Calculated properties

At the r2SCAN level, cubic F6 Hg2 K1 Ta1 (space group #225) shows an average volume per atom of 21.0 Å³ per atom.